First-principles data

## amorphous HfO₂ with 6.7 OH/nm², reaction O-H* + Mo(NtBu)2(NMe2)2 → O-Mo(NtBu)(NHtBu)(NMe2)2* (Mo(NtBu)2(NMe2)2 = bis(tert-butylimido)bis(dimethylamido)molybdenum), 2.39 nm² supercell
rev-vdW-DF2//r2SCAN+rVV10 results
remark: not checked against measurements; one patch of a glass that a learned potential made
reaction energy from the separated reactants to the adsorbed products: -1.66 eV